Computed values

r2SCAN+SOC predicts that a neutral missing ruthenium atom in tetragonal Ru₂LaSrGe₂ (P4mm) (24-atom cell) has a DOS within ~0.4 eV of E_F of 0.642 states/eV per atom.
DFT-r2SCAN predicts that a neutral W vacancy (site 1 of 2) in Ti2W3N5 (P-6m2) (40-atom cell) has a DOS within ~0.4 eV of E_F of 0.351 states/eV per atom.
r2SCAN-L gives 6R-TaS₂ (remark: doubtful: a reported test of magnetic order or of stability may not show what is said of it) a DOS within ~0.4 eV of E_F of 0.530 states/eV per atom.
DFT-r2SCAN predicts that boron at the carbon position (site 2 of 2) in hexagonal AuTa₄C₃ (P6₃/mmc) (5.56% B) has a DOS within ~0.4 eV of E_F of 0.365 states/eV per atom.
N12 predicts that orthorhombic NbTa₃C₂N₂ (Pmm2) has a DOS within ~0.4 eV of E_F of 0.523 states/eV per atom.
DFT-r2SCAN gives a neutral scandium antisite on the platinum site (11-fold site) in tetragonal Pt₅ScP (P4/mmm) (28-atom cell) a DOS within ~0.4 eV of E_F of 0.294 states/eV per atom.
N12 predicts that rhombohedral Mn₃Y₃S₈ (R3̄m) (remark: not the ground state) has a DOS within ~0.4 eV of E_F of 0.267 states/eV per atom, a spin polarisation near the Fermi level of 29.75 % and a maximum local spin moment of 4.111 μ_B.
SOGGA gives orthorhombic SnPdLa (Pnma) a DOS within ~0.4 eV of E_F of 0.711 states/eV per atom.
HISS predicts that cubic GaSe (Fm3̄m) (remark: doubtful) has a DOS within ~0.4 eV of E_F of 0.331 states/eV per atom.
DFT-r2SCAN gives zinc at the indium position (site 2 of 5) in orthorhombic In₅Ag₈Ni (Amm2) (10% Zn) a DOS within ~0.4 eV of E_F of 0.330 states/eV per atom.
GAM gives a neutral Ti vacancy (site 5 of 5) in Ti5NbCN5 (P3m1) (48-atom cell) a DOS within ~0.4 eV of E_F of 0.369 states/eV per atom.
DFT-PBEsol predicts that a neutral cobalt interstitial in tetragonal In₂CoSc₃ (P4/mmm) (24-atom cell) has a DOS within ~0.4 eV of E_F of 0.614 states/eV per atom, a spin polarisation near the Fermi level of -1.37 %, a total spin magnetic moment of the cell of 2.059 μ_B and a maximum local spin moment of 0.818 μ_B.